Calculated properties

crystal; space group; case; functional; remark; result
S substituting for Co at the coincidence interface of Si-terminated CoSi2(111) with N-terminated wurtzite AlN(000-1); -; one solute atom per 1.10 nm², matched at 9:13 surface cells, rotated by 13.9°, AlN strained by 0.7% and 0.7%; PBEsol; "not checked against measurements; an idealized interface, with no sites tried inside the AlN; the solute relaxes over 1 Å off that site"; min E_seg vs. substitutional solute in bulk CoSi2 (E_seg < 0: segregation favored) -0.32 eV
pristine Si(001)(2×1); -; band of the rock of SnH3 bonded to Ge (2 modes per cell) at the reacting site after the step SnH4(g) → SnH3* + H* (at neighbouring atoms of two dimers in one row (bare Ge and bare Ge)), simulation cell of 2.4 nm²; r²SCAN+rVV10; "not checked against measurements; the product may have lower forms"; infrared intensity I⊥ (per cell, field perpendicular to the surface plane) 0.9 km/mol
gaseous Co(acac)(C2H4)⁻; -; doublet, anion of: (acetylacetonato)(ethylene)cobalt; B2GP-PLYP-D3(BJ)//ωB97X-D3(BJ); spin-contaminated; electronic energy difference E(quartet) − E(doublet) 0.83 eV
zinc oxide (ZnO); -; Ni in an interstitial position, 1 × 10^20 defects per cm^3, each with charge +2 and 2 unpaired electrons, no phonon scattering by free carriers; HSE06 (partly with r²SCAN force constants) + T-matrix and Boltzmann transport; "the same calculation in r2SCAN missed its lab check on dopants that give free carriers; the defect's scattering is probably a little low; leaves out scattering by the defect's spin or reorientation; the longest shear waves are probably too slow"; "mode-averaged phonon-defect scattering rate at 0.5 THz with only the interatomic force constants (IFCs) perturbed 0.026 ns⁻¹; mode-averaged phonon-defect scattering rate at 1 THz with only the interatomic force constants (IFCs) perturbed 0.44 ns⁻¹"
hydroxylated (001) face of monoclinic-phase ZrO2 with bridge-bonded OH at an areal density of 7.5 nm⁻²; -; band of the Mo-O stretch of O bonded to Mo (one mode per cell) at the reacting site after the step O-H* + MoO2Cl2 → O-MoO2Cl* + HCl, simulation cell of 1.1 nm²; rev-vdW-DF2; "not checked against measurements; the product may have lower forms"; infrared intensity I⊥ (per cell, field perpendicular to the surface plane) 70 km/mol
a Si vacancy near the interface of SiO2 on 4H-SiC(1-100); -; 0.2 Å into the 4H-SiC from interface 2, at a site bonded to 3 C + 1 O; r²SCAN; "one site in one model; a broken-symmetry spin state; the same calculation in HSE06 missed its lab check"; disproportionation energy U_eff for 2 D^q → D^(q+1) + D^(q−1), q = -2 0.97 eV
the gas-phase addition OsO4 + H2S → OsO3(OH)(SH); -; -; PBE0-D3(BJ)//ωB97X-D3(BJ); not checked against measurements; enthalpic barrier at 298 K from infinitely separated reactants along the singlet reaction path 99.7 kJ mol⁻¹
dissociation of adsorbed MoCl4 into adsorbed MoCl3 and Cl on CO-precovered Mo(110) (10.7 CO per nm²); -; A = 1.12 nm²; RPBE//rev-vdW-DF2; the saddle has no imaginary mode on a rigid slab; transition-state level on the energy profile, with the gas-phase reactant as zero 3.08 eV
polar Pca2₁ Hf0.5Zr0.5O2 containing Ba on 6.25% of cation sites together with compensating O-site vacancies on 3.12% of O sites; -; (111)-oriented film at -2% epitaxial strain, biaxial, one Hf15Zr15Ba2O62 special quasirandom structure, uniform switching through the Pbcm phase, oxygen ions passing through the cation planes; HSE06 on r²SCAN+rVV10 geometries; -; theoretical electronic band gap (at the transition state) 5.15 eV
low-cristobalite SiO2(101) carrying 4.9 single (Q³) SiOH groups per 100 Å²; -; "reaction O-SiH(NMe2)(OH)* + H2O → O-SiH(OH)2* + HNMe2 (co-reactant's ligand exchange; following O-H* + SiH(NMe2)3 → O-SiH(NMe2)2* + HNMe2 and then O-SiH(NMe2)2* + H2O → O-SiH(NMe2)(OH)* + HNMe2; the grafted Si is bonded to one O of the surface), simulation cell of area 1.63 nm²"; transition-state theory on HSE06-D3(BJ)//r²SCAN+rVV10; "r2SCAN+rVV10 missed its lab check on barriers; a higher saddle may lie on the way; the products lie above the transition state"; "log10 of the gas-surface reaction rate per available site (s⁻¹) at a reactant partial pressure of 1 Torr and 100 °C -0.5; log10 of the gas-surface reaction rate per available site (s⁻¹) at a reactant partial pressure of 1 Torr and 200 °C -0.1; log10 of the gas-surface reaction rate per available site (s⁻¹) at a reactant partial pressure of 1 Torr and 300 °C 0.2; log10 of the gas-surface reaction rate per available site (s⁻¹) at a reactant partial pressure of 1 Torr and 400 °C 0.4; log10 of the rate constant (s⁻¹) for reaction from the adsorbed state at 100 °C -0.4; log10 of the rate constant (s⁻¹) for reaction from the adsorbed state at 200 °C 2.2"
an N vacancy near the interface of SiO2 on GaN(1-100); -; 0.5 Å into the GaN from interface 1, at a site bonded to 3 Ga + 1 Si; r²SCAN; "one site in one model; includes a wider rearrangement of the stack; the carrier is trapped on other atoms nearby; the same calculation in HSE06 missed its lab check"; "disproportionation energy U_eff for 2 D^q → D^(q+1) + D^(q−1), q = +1 1.44 eV; disproportionation energy U_eff for 2 D^q → D^(q+1) + D^(q−1), q = 0 0.14 eV; disproportionation energy U_eff for 2 D^q → D^(q+1) + D^(q−1), q = -1 1.09 eV"
α-In2Se3-type monolayer In2Se2Te (Se-In-Se-In-Te, bottom to top); -; the polar form is the one with its fourfold metal below, lowest form kept from a search in a 1×1 cell, on the polar form's lattice, space group P3m1; r²SCAN+rVV10; "not checked against measurements; rough, as the gap is nearly or fully closed; only roughly relaxed, and may have returned to the polar or another known form"; "relative energy with respect to the polar structure 8.00 meV per 5-atom cell; unsigned electrostatic potential step across it 0.95 V; thickness between the outermost atomic planes 6.88 Å"
gaseous SiF3(StBu); -; name: (tert-butanethiolato)trifluorosilane; binary-encounter-Bethe (BEB) theory on Hartree-Fock orbitals with an ωB97M-V threshold; this method missed its lab check; peak electron-impact TICS 17.7 Å²
HZO (HfZrO4); No. 65; Zr-site Li; r²SCAN with HSE06 band edges + a polaron self-interaction correction; such peaks were too low in GaN; PL peak position for radiative electron capture by the -2 charge state 2.55 eV
AbC CaB stacking of parallel MgCl2 on PtSe2; -; stacking listed bottom to top, anions in uppercase, layers strained to a common in-plane lattice constant; optB86b-vdW; "not checked against measurements; sensitive to the choice of valence shells"; "energy difference ΔE from the AbC AbC configuration 56.53 meV per unit cell; interlayer gap Δz between the interfacial atomic planes 3.735 Å"
a Si dangling bond (backed by three Si) near the interface of HfO2 on Si(001); -; 0.7 Å into the Si from interface 2, the lower (001) face of Si against HfO2, total charge 0, reaction: Si-H + NH3 → Si-NH2 + H2; r²SCAN + harmonic transition-state theory; "one path at one site in one model; an end point may not be fully relaxed; more than one step, with one saddle converged; only H's modes are counted; no tunnelling; not checked against measurements"; "forward kinetic isotope effect, kH/kD, at 125 °C 1.7; forward kinetic isotope effect, kH/kD, at 400 °C 1.5"
amorphous mixed oxide of indium, gallium and zinc in the atomic proportions 2:3:1; -; "O atom (bonded to 2 In and 1 Ga; 2.82 Å from the defect) at interstitial H (charge +1; as a hydroxyl; nearest metals Ga at 2.3 Å, In at 2.6 Å, In at 2.7 Å, In at 2.9 Å and In at 2.9 Å)"; LAK on r²SCAN geometries; "such values missed their lab check; a learned potential made the glass"; ¹⁷O NMR quadrupolar coupling parameter C_Q 5.04 MHz
OH-terminated m-HfO2(-111) (terminal OH: 2.3 nm⁻², bridging OH: 2.3 nm⁻²); -; "surface Hf atom (bonded to 6 O, and to O of the adsorbate; 1.8 Å below the adsorbate-free surface's top heavy atom) beside intact adsorbed COS, adsorbate coverage of 0.76 per nm²"; PBEsol ΔSCF on r²SCAN+rVV10 geometries; "its lab check passed, but had no case like this; its calibration, in a metal, may not carry over; at best metastable, as a reacted form is lower; less sure for a transition metal in a compound"; Hf 4f7/2 binding energy (referenced to the vacuum level of the adsorbate-free surface, calibrated to one measured line) 21.22 eV
V_O with NH added, near the amorphous HfO2/amorphous SiO2 interface; -; in the amorphous HfO2, 1.2 Å away from interface 1; r²SCAN; "one site in one model; a nearby site is lower; a lower state of another sort isn't counted; a lower structure may be missing; not checked against measurements"; "ΔE_pass vs. gas-phase N2 and H2 molecules, negative if exothermic, EF at the mid-gap of a-HfO2 -2.02 eV; energy change on passivating with NH3 and liberating H2 (negative if exothermic), EF at mid-gap of amorphous HfO2 -1.03 eV"
uncoated rutile-phase GeO2(110); -; ordered monolayer of the amine C10H6F17N (R-NH2 → RNH2*, R = 1H,1H,2H,2H-perfluorodecyl), 3.74 molecules/nm², 2 per cell; rev-vdW-DF2; "this kind of calculation missed its lab check; sensitive to the slab's thickness"; monolayer thickness (top atom of the uncoated surface to top atom of the molecules, excluding H) 13.1 Å
titanium (Ti); No. 194; free-standing 1.02 nm diameter [10-10] nanowire, 24 atoms per unit cell; r²SCAN; "magnetic here, unlike the bulk, perhaps spuriously; a lower magnetic state may have been missed"; g(EF), electronic density of states per atom at the Fermi level 0.609 states/(eV atom)
interstitial H near the Si(110)/SiO2 interface; -; 1.3 Å from interface 1 on the amorphous SiO2 side, Fermi level at the Si VBM, H2 molecules as reference, 2 Si neighbours (q = +1), 1 Si neighbours (q = -1); HISS; "one site in one model; its depth differs with its charge; not checked against measurements"; E_f (q = +1) 0.26 eV
adsorbate-free Ru(0001); -; "band of the C-O stretch of CO bonded to W (the higher in wavenumber of 2 such; one mode per cell) at the reacting site after the step W(CO)5* → W(CO)4* + CO* (earlier: W(CO)6 dissociates at its bond to CO), simulation cell of 1.0 nm²"; rev-vdW-DF2; "not checked against measurements; the product may have lower forms"; infrared intensity I⊥ (per cell, field perpendicular to the surface plane) 620 km/mol
H-WTe2 monolayer on a polar monolayer of CuInP2S6; -; √3×√3 on 1×1 cells, rotated by 30°, the polar layer strained to fit; r²SCAN+rVV10; not checked against measurements; "biaxial lattice strain on CuInP2S6 0.76 %; magnitude of the electrostatic potential drop across a lone CuInP2S6 layer on this lattice 0.488 V; biaxial strain of the H-WTe2 layer 0.00 %"